Calculated properties

According to r2SCAN, LaMg2GaSn (I4mm) has a plasma frequency of 3.72 eV, a root-mean-square Fermi velocity of 4.34 ×10⁵ m/s, a ρ0 × λ of 17.5 ×10⁻¹⁶ Ω m², a lowest plasma frequency ωp of 3.17 eV, a maximum plasma frequency of 4.63 eV and a product of bulk resistivity and mean free path (ρ0λ) along the optimal axis of 10.6 ×10⁻¹⁶ Ω m².
According to r2SCAN, rhombohedral Zn4MgSc2Ca (#166) has a C_abs/V of a small sphere in water (400–700 nm) of 18 μm²/μm³ and a C_abs/V of a small sphere in water (700–1350 nm) of 7.6 μm²/μm³.
At the r2SCAN level, monoclinic Sn3PtCa2 (#8) shows a wavelength at the reflectance minimum of 740 nm and a reflectivity at the dip wavelength of 52 %.
According to r2SCAN+U, monoclinic BaNiP2O8 (#12) has an occupation n_2p per O atom of 5.0 and a DOS-weighted average of E − E_VBM over occupied O 2p states of -2.89 eV.
At the r2SCAN level, Zr4Nb2Ge3C3 (C2/c) shows an average Bader volume of Zr of 13.4 Å³, an average Bader volume of Nb of 13.6 Å³, an average Bader volume of Ge of 22.6 Å³ and an average Bader volume of C of 13.3 Å³.
According to r2SCAN, cubic Nb3MgSr4O12 (#229) has a formation energy from the elements of -3.2 eV atom⁻¹.
According to r2SCAN, orthorhombic Co3B (#62) has a magnetic moment of 1.1 μB per atom. In the lab, it shows a saturation moment per atom of 0.833 μB (Fe3C type).
According to r2SCAN+SOC, monoclinic C14H20BN (#11) has a valence-band spin splitting of 0.00 meV, an α (VB spin splitting) of 0.00 eV Å, a spin splitting of the conduction band of 0.00 meV and a spin-splitting parameter α of the conduction band of 0.00 eV Å.